Calculated properties

Au₄W [I4/m, tetragonal], -2% strain applied along the [100] axis / r2SCAN meta-GGA / volume 17.0 Å³/atom